Simulation summary

With r²SCAN+U, we obtain for triclinic CaO$_{3}$V (P$\bar{1}$) an enthalpy of formation of -2.88 eV atom⁻¹.